{"compound": "α-quartz SiO2(0001) with 9.7 geminal silanols per nm²", "system": "etch step (*O)2SiF2 + HBr(g) → (*O)SiBrF2 + *OH (HBr breaking the Si-O back bond), 1.44 nm² cell", "method": "r2SCAN+rVV10", "Δμz per cell (surface with adsorbed products − initial surface, z pointing out of the surface) [e Å]": -0.09}
{"compound": "(0001) face of beta-Si3N4 carrying 6.0 NH2 and 6.0 NH groups per square nanometer", "system": "etch step (*N)2(*NH)Si(OCH3) + HF(g) + H2O(g) → (*N)2SiF(OCH3)···*NH2 + H2O(g) (HF adding across the Si-N back bond (to *NH), with H2O as the proton's relay), 1.50 nm² cell", "method": "r2SCAN+rVV10", "Δμ⊥ per cell (outward positive, post-step minus pre-step surface, any gas product gone) [e Å]": -0.05}
{"compound": "F/Si(110) at a coverage of one F on every top-layer Si atom", "system": "etch step (*Si)(*SiF)2SiF + H2O(g) → (*Si)(*SiF)SiF(OH) + *SiHF (H2O breaking the Si-Si chain bond), 1.25 nm² cell", "method": "r2SCAN+rVV10", "change Δp in the outward component of the cell's electric dipole moment from the starting surface to the activated complex [e Å]": 0.22, "TS Hirshfeld charge (reacting O atom) [e]": -0.28, "TS Hirshfeld charge (reacting H atom) [e]": 0.10, "Δμz per cell (surface with adsorbed products − initial surface, z pointing out of the surface) [e Å]": 0.18}
{"compound": "clean Si(001)-2×1, calculated in a cell of four dimers", "system": "neutral C atom on Si's site, 1.18 nm² cell", "method": "r2SCAN+rVV10", "change in the cell's outward dipole (with C in the sixth atomic layer, from the slab with C in the ninth atomic layer) [e Å]": 0.00}
{"compound": "H/Ge(111) at a coverage of one H on every top-layer Ge atom", "system": "etch step (*Ge)SiHF2 + H2O(g) → *GeH + SiHF2(OH)(g) (H2O breaking the last Si-Ge back bond), 1.25 nm² cell", "method": "r2SCAN+rVV10", "change Δp in the outward component of the cell's electric dipole moment from the starting surface to the activated complex [e Å]": 0.19, "TS Hirshfeld charge (reacting Ge atom) [e]": -0.08, "TS Hirshfeld charge (reacting Si atom) [e]": 0.53, "TS Hirshfeld charge (reacting O atom) [e]": -0.12, "TS Hirshfeld charge (reacting H atom) [e]": 0.11, "Δμ⊥ per cell (outward positive, post-step minus pre-step surface, any gas product gone) [e Å]": 0.14}
{"compound": "clean InP(110)", "system": "reaction Be (adatom) + In (top layer) → Be (top layer) + In (adatom) (incorporation of an adatom), 1.47 nm² cell", "method": "r2SCAN+rVV10", "change in the cell's outward dipole (with Be in the top layer, and the In atom that it displaced as an adatom nearby, from the slab with Be as an adatom) [e Å]": 0.12}
{"compound": "4H-SiC(000-1) surface covered with H atoms", "system": "neutral S atom on C's site, 0.98 nm² cell", "method": "r2SCAN+rVV10", "remark": "includes a rearrangement of the surface", "change in the cell's outward dipole (with S in the third atomic layer, from the slab with S in the fifth atomic layer) [e Å]": 0.16}
{"compound": "F/Si0.5Ge0.5(100)-(2×1) at a coverage of one F on each dimer atom", "system": "etch step (*Ge)(*GeF)(*Si)SiF + HF(g) → (*Ge)(*GeF)SiF2 + *SiH (HF breaking the Si-Si back bond), at the Si that starts bonded to F at 1.59, Si at 2.35, Ge at 2.39 and Ge at 2.47 Å, whose 2.35 Å bond breaks, 1.22 nm² cell", "method": "r2SCAN+rVV10", "remark": "one random arrangement of the alloy", "change Δp in the outward component of the cell's electric dipole moment from the starting surface to the activated complex [e Å]": 0.08, "TS Hirshfeld charge (reacting F atom) [e]": -0.04, "TS Hirshfeld charge (reacting H atom) [e]": 0.11, "Δμz per cell (surface with adsorbed products − initial surface, z pointing out of the surface) [e Å]": 0.01}